{"compound": "reaction Ru(CH3CH)Cp(CO)2* → RuCp(CO)2* + CH3CH* on Ru(10-11)", "method": "harmonic transition-state theory on rev-vdW-DF2", "remark": "this method missed its lab check on barriers; the barrier may be far too high, as the path may not begin at the reactant's lowest pose", "log10 of the forward rate constant in s⁻¹ (200 °C)": 7.4, "log10 of the forward rate constant in s⁻¹ (300 °C)": 8.4, "log10 of the forward rate constant in s⁻¹ (400 °C)": 9.1, "log10 of the backward rate constant in s⁻¹ (300 °C, per site at unit coverages)": 3.1}
{"compound": "the reaction cyclo[C(CH2CH3)CH2CH2CHCHCH]* → cyclo[C(CH2CH3)CH2CHCHCHCH]* + H* on Mo(321)", "method": "harmonic transition-state theory on r2SCAN+rVV10//rev-vdW-DF2", "remark": "the same calculation in rev-vdW-DF2 missed its lab check on barriers", "log10 of the forward rate constant in s⁻¹ (200 °C)": 9.4, "log10 of the forward rate constant in s⁻¹ (300 °C)": 10.1, "log10 of the forward rate constant in s⁻¹ (400 °C)": 10.6, "log10 of the backward rate constant in s⁻¹ (300 °C, per site at unit coverages)": 3.3, "log10 of the reaction probability per collision from the gas (300 °C)": 0.0}